Simulation summary

Within harmonic transition-state theory on rev-vdW-DF2, the decomposition of CH2CH* to CH2* + CH* on the Si-terminated (10-11) facet of hexagonal-phase MoSi2 (remark: this method missed its lab check on barriers) is found to have a log10 of the forward rate constant in s⁻¹ (200 °C) of 3.0, a log10 of the forward rate constant in s⁻¹ (300 °C) of 4.8, a log10 of the forward rate constant in s⁻¹ (400 °C) of 6.0 and a log10 of the backward rate constant in s⁻¹ (300 °C, per site at unit coverages) of 3.2.

Within rev-vdW-DF2, Mo(CH2CHCHCH2)2(CH2CHCHCH) adsorbed on Mo(110) is found to have a Mo-H bond length within the adsorbate of 2.02 Å.

Within HSE06 on r2SCAN geometries, Cl-doped β-Ga2O3 (C2/m, 2.78% of O sites substituted, 1.6×10²¹ cm⁻³) (periodically repeated neutral dopants, site with 3 Ga neighbors (1 tetrahedrally coordinated), r2SCAN lattice constants of the pristine host, site symmetry m, no SOC) (remark: this method missed its lab check) is found to have a Fermi level above the valence band edge of 5.415 eV, a rise of the absorption edge of 1.290 eV, an optical effective mass of the electrons of 0.453 m_e and a unscreened plasma energy of 2.20 eV.

Within HSE06 on r2SCAN geometries, an O atom (bonded to 4 In; 3.31 Å from the defect) at interstitial H (charge -1; as H on metal; nearest metals Zn at 1.6 Å, In at 2.3 Å, In at 2.5 Å, Zn at 2.8 Å and In at 3.1 Å) in amorphous indium zinc oxide with an atomic In:Zn ratio of 1:2 (remark: such values missed their lab check; a learned potential made the glass; the structure isn't a minimum in HSE06; usually not the lowest form at this charge; includes a lasting rearrangement of the glass) is found to have a quadrupole coupling C_Q of ¹⁷O of 4.19 MHz.

Within PBEsol on HSE06 geometries, a Si dangling bond (backed by three Si, a centre of the Pb family) (charge 0; spin moment 1 μB; 1.0 Å into the Si from the interface; nearest its centre are Si at 0.0 Å, Si at 2.3 Å and Si at 2.3 Å) in a stack of (110)Si/SiO2 structure (remark: atoms' shifts narrowly missed their lab check; one small model of the interface) is found to have an initial-state Si 2p binding-energy shift caused by the defect (one atom 0.0 Å from the defect's centre) of 0.12 eV, an initial-state Si 2p binding-energy shift caused by the defect (mean over 3 atoms 2.3 Å from the defect's centre) of 0.02 eV, an initial-state O 1s binding-energy shift caused by the defect (mean over 2 atoms 3.3 Å from the defect's centre) of 0.01 eV, an initial-state Si 2p binding-energy shift caused by the defect (one atom 3.7 Å from the defect's centre) of 0.03 eV, an initial-state Si 2p binding-energy shift caused by the defect (mean over 4 atoms 3.8 Å from the defect's centre) of 0.01 eV and an initial-state Si 2p binding-energy shift caused by the defect (mean over 2 atoms 3.9 Å from the defect's centre) of -0.01 eV.

Within r2SCAN, B_i in 4H-silicon carbide (spin magnetic moments of 1 and 0 μB in charge states 0 and -1, respectively) (remark: one charge is never the lowest (negative U); such values missed their lab check) is found to have an emission width at 0 K (hole capture at charge -1) of 0.38 eV.

Within PBEsol, H at the Rh Σ3 (112)[1-10] symmetric tilt GB (fcc) (one segregated atom for every 0.71 nm² of boundary) (remark: only its sign in r2SCAN was checked against measurements) is found to have a Rice-Wang change in the work of separation per solute atom (negative if embrittling) (solute left where the cleavage finds it) of -0.46 eV.

EtSH adsorbed on Si(110), with one H on each top Si atom (undissociated, 0.80 molecules/nm²) was studied in RPBE-D3//r2SCAN+rVV10 (remark: not checked against measurements), where its adsorption energy (negative if bound) equals -0.29 eV.

Ir_i in GaN (gallium(III) nitride) (charge +1, atom: N with 1 Ir at 1.81 Å and 2 Ga at 1.87 to 1.94 Å, 1.8 Å from the defect) was studied in r2SCAN, where its Bader charge of N (ground state) equals -1.16 e and its change in the Bader charge of N (from the perfect crystal) equals 0.45 e.

the aqueous conversion of [TeCl(OH)3(H2O)2] (distorted octahedral, singlet) to [TeCl(OH)3] (seesaw, singlet) (H₂O(l) used to balance the equation) was studied in PBE0-D3(BJ)/SMD//B3LYP-D4 with no outer waters (remark: not checked against measurements), where its standard Gibbs energy change at 25 °C equals -18.3 kJ/mol.

GaN (wurtzite), Sc content 20.8% of cation sites (cell and ions relaxed to zero stress, single Ga38Sc10N48 SQS cell) was studied in r2SCAN+rVV10, where its lattice constant a equals 3.250 Å and its lattice constant c equals 5.198 Å.

the gas-phase electron-impact dissociative ionization e + SnCl2(OH) → SnCl2⁺ + OH + 2e was studied in PBE0-D3(BJ)//ωB97X-D3(BJ) (remark: not checked against measurements), where its thermochemical threshold energy at 0 K equals 11.67 eV.

Within ωB97M-V//ωB97X-D3(BJ), the gas-phase dissociation BMe2(OMe) → BMe2 + OCH3 (remark: not checked against measurements) is found to have a bond dissociation energy at 0 K of 5.86 eV.

Within HSE06, Mg_Si in beta-silicon nitride (charge -1, spin 1/2, about Cs symmetry, nucleus: Mg with 4 N at 1.93 to 2.01 Å, part of the defect, 2.01 Å from the atom with the most spin) is found to have a quadrupole coupling eQVzz/h of ²⁵Mg of 8.84 MHz, a field-gradient asymmetry η of 0.57, a net spin on the atom (in its Voronoi cell) of -0.001 electrons, a net s spin on the atom (in its PAW sphere) of -0.001 electrons and a net p spin on the atom (in its PAW sphere) of -0.002 electrons.

the NiSi(010) slab with one Ti atom substituted at the Si site 5.0 Å below its Ni/Si-terminated surface (lattice parameters b < a < c) was studied in r2SCAN+rVV10 on rescaled rev-vdW-DF2 geometries (remark: the same calculation in rev-vdW-DF2 missed its lab check on pure metals), where its substitution energy (Ti taken from solid Ti, Si returned to solid Si) equals 0.74 eV.

a 5-atom Ta cluster on single-layer hexagonal BN (not reacted with the substrate) was studied in r2SCAN+rVV10 (remark: this method missed its lab check), where its energy of the heaped or upright form less the flat-lying form equals -1.15 eV.